Computed values

According to r2SCAN meta-GGA, cubic Sc₆Sn₂C (space group Fm3̄m, no. 225) has a mean Bader effective charge QB of Sc of 1.27 e, a mean Bader effective charge QB of Sn of -2.37 e and a mean Bader effective charge QB of C of -2.42 e.
According to r2SCAN meta-GGA, tetragonal SrRhIrP₂ (space group I4̄m2, no. 119) has a Sr 4d partial density of states at the Fermi level per eV per Sr atom of 0.41, a Rh 4d partial density of states at the Fermi level per eV per Rh atom of 0.32, an Ir 5d partial density of states at the Fermi level per eV per Ir atom of 0.33 and a P 3p partial density of states at the Fermi level per eV per P atom of 0.29.
According to HSE06 hybrid DFT, rhombohedral Fr₂LiRh₃F₁₂ (space group R3̄m, no. 166) has a calculated smallest valence-to-conduction band separation at the same k-point of 3.40 eV, a calculated band gap with SOC of 3.26 eV and a calculated spin-orbit-corrected direct band-gap energy of 3.26 eV.
According to r2SCAN meta-GGA, hexagonal Y₁₀Ge₃Sb₃ (space group P6̄2m, no. 189) has a Sb quadrupolar coupling constant CQ (absolute value) of 120 MHz and a highest-frequency Sb NQR line of 35.5 MHz.
At the r²SCAN+rVV10 level, triclinic C₁₂H₈S₄ (space group P1̄, no. 2) shows an electron band mass of 1.30 m_0.
At the r²SCAN+rVV10 level, triclinic KAgHgBr₆ (space group P1, no. 1) shows a hole eff. mass (13° from a) of 1.0 m_0, an effective mass of holes at 18° to the ab-plane normal of 3.3 m_0 and a mh* (19° from b) of 8.4 m_0.
At the r2SCAN meta-GGA level, tetragonal Li₄RhPdTl₂ (space group P4̄m2, no. 115) shows a number of 6p electrons per thallium atom in filled states of 2.5 and a centroid of the occupied Tl 6p PDOS (EF = 0) of -2.32 eV.
At the r2SCAN meta-GGA level, orthorhombic Sc₂NiPd₅ (space group Pbam, no. 55) shows a magnetization M of 0.1 μB per atom.
At the r2SCAN meta-GGA level, tetragonal RuPd₄ (space group I4/m, no. 87) shows a magnetization M of 0.0 μB per atom.
According to r2SCAN meta-GGA, monoclinic HgTi(AsO₄)₂ (space group C2/m, no. 12) has a r2SCAN band gap without spin-orbit coupling of 2.80 eV.
At the r2SCAN meta-GGA level, trigonal CrFe₂ (space group P3̄m1, no. 164) shows a shortest Cr–Cr bond length of 2.43 Å and a shortest Fe–Fe bond length of 2.43 Å.
According to r2SCAN meta-GGA, tetragonal Pd₄Cu₃Ag (space group P4/mmm, no. 123) has an electric field gradient Vzz at Pd of -0.82 ×10²¹ V/m², an EFG asymmetry (Pd) of 0.23, a Pd quadrupolar coupling constant CQ (absolute value) of 13.0 MHz, a highest-frequency Pd NQR line of 3.87 MHz, an electric field gradient Vzz at Ag of -0.18 ×10²¹ V/m² and an EFG asymmetry (Ag) of 0.00.